ordered InSe$_{0.5}$S$_{0.5}$ in R3m
functional: SevenNet-0+D3(BJ) (machine-learned potential)
B$_0$: 38 GPa

PtPd$_2$Cd in C2/m
functional: PET-MAD-S 1.6 (machine-learned potential)
B$_0$: 159 GPa

PtSe in Fm-3m
functional: WC
B$_0$: 150 GPa

MgSn5O6 in P4mm
functional: MACE-MPA-0+D3(BJ) (machine-learned potential)
B$_0$: 51 GPa

Zr$_3$W$_3$Al$_2$C$_4$ in P-3m1
functional: PET-OMat-S (machine-learned potential)
B$_0$: 180 GPa

WSiO$_4$ in F-43m
functional: PET-OMat-S (machine-learned potential)
remark: doubtful: the cell is unstable against strain in DFT
B$_0$: 104 GPa

Mn$_6$AuZnN$_2$ in P4/mmm
functional: SevenNet-0 (machine-learned potential)
B$_0$: 57 GPa

B2 RhAl in Pm-3m
functional: r²SCAN+rVV10
B$_0$: 219 GPa

MgPb$_3$ in Pm-3m
functional: GGA-PBEsol
B$_0$: 47 GPa

WZrS$_3$Se in P3m1
functional: GFN1-xTB (tight binding)
remark: doubtful: it relaxed to a cell whose proportions differ from the given one's by over 8%
B$_0$: 55 GPa

MgHfO$_3$ in R3c
functional: MACE-MPA-0 (machine-learned potential)
B$_0$: 162 GPa

BN in P-6m2
functional: GFN1-xTB (tight binding)
B$_0$: 125 GPa
expt.: BN (cubic, F-43m): bulk modulus = 369 GPa

MgCaZnO3 in P3m1
functional: MACE-MPA-0 (machine-learned potential)
B$_0$: 88 GPa

ordered Ga$_{0.5}$Al$_{0.5}$ in R-3m
functional: GGA-PBE
B$_0$: 61 GPa

ordered TiVSi$_{1.5}$Ge$_{0.5}$ in Pmmm
functional: PET-OMat-S (machine-learned potential)
B$_0$: 142 GPa

Au$_2$In$_3$Sb in R3m
functional: PET-OMAD-S (machine-learned potential)
B$_0$: 71 GPa

ordered Nb$_{0.75}$Ta$_{0.25}$Co$_3$ in P4/mmm
functional: PET-OMat-S (machine-learned potential)
B$_0$: 206 GPa

ordered In$_{0.75}$Al$_{0.25}$P in P-4m2
functional: GFN1-xTB (tight binding)
B$_0$: 70 GPa

ordered Cd$_{0.5}$Zn$_{0.5}$S$_{0.75}$Se$_{0.25}$ in Cm
functional: SevenNet-l3i5 (machine-learned potential)
B$_0$: 57 GPa

3C-Ag
functional: revPBE
B$_0$: 82 GPa
expt.: bulk modulus = 100 GPa (fcc, commercial purity)

ZrO$_2$ in P4$_2$/nmc
functional: PET-MAD-S 1.6 (machine-learned potential)
B$_0$: 180 GPa
expt.: ZrO2 (phase not stated): bulk modulus = 212 GPa

AlBi2FeO6 in No. 146
functional: PET-OMat-S (machine-learned potential)
B$_0$: 116 GPa

ordered Ge$_{0.5}$Sn$_{0.5}$HfC in Imm2
functional: PET-MAD-S 1.6 (machine-learned potential)
B$_0$: 120 GPa

ordered W$_{0.5}$Mo$_{0.5}$GeSi in P4mm
functional: PET-OMat-S (machine-learned potential)
B$_0$: 182 GPa